Simulation summary

Task: estimate the r2SCAN+rVV10 result for the (20-1) surface of Na2Sn2Se3 (C2/c).
Answer: ionization energy 4.92 eV

Q: What does DFT (r2SCAN) give for the (010) surface of K4TlAgS4 (I222)?
A: The ionization energy is 4.01 eV.